Computed values

ordered Ti0.5Zr0.5N (space group P4/mmm, #123)
functional: PET-OMat-S (machine-learned potential)
V/N: 11.0 Å3/atom